Computed values

At the PBE level, orthorhombic FeVO4 in No. 22 (with the lattice vectors of FeNbO4) shows a mean distance to the nearest neighbour of 1.941 Å and a mean distance from the V site to its 6 nearest neighbours of 1.939 Å.